We ran optB88-vdW//rev-vdW-DF2 on Al(acac) adsorbed on Al-terminated Ni2Al3(10-11) (acac: acetylacetonate) (remark: the same calculation in rev-vdW-DF2 missed its lab check) and found that its formation energy referenced to solid Al and gas-phase CH4, H2O and H2 is 1.93 eV.

When the recoil ejection of Ga(NH2) from the surface of NH2/H-terminated GaN(10-10) surface, with one NH2 atop every topmost Ga and one H atop every topmost N (one run with Ga(NH2) recoiling as a unit at an initial 12.65 eV along the outward normal, bound to the surface by 3 Ga–N bonds, its Ga starting 2.47 Å below the uppermost atom, 0.99 nm² supercell at 0 K) is calculated with r2SCAN molecular dynamics (remark: may be off, as the trajectory didn't conserve energy well), the spin magnetic moment within the atom-centered spheres of the Ga(NH2) at 144.14 fs into the trajectory is 0.07 Bohr magnetons, the spin magnetic moment within the atom-centered spheres of the Ga(NH2) at 202.39 fs into the trajectory is 0.00 Bohr magnetons and the spin magnetic moment within the atom-centered spheres of the Ga(NH2) at 263.3 fs into the trajectory is 0.00 Bohr magnetons.

We ran r2SCAN meta-GGA on SiC (space group F-43m) (in shear on (001) along [110], other stresses relaxed) (remark: not checked against measurements) and found that its engineering shear strain γm corresponding to the stress maximum is 28 %.

We ran optB88-vdW//rev-vdW-DF2 on the reaction NiCl2* → NiCl* + Cl* on Si-terminated NiSi2(111) precovered with 15.6 Si per nm² (1.15 nm² cell) (remark: this method puts whole depositions too far uphill; an adsorbed state may be short-lived; it may split as it lands) and found that its reaction energy for separately adsorbed reactants and products is -0.40 eV.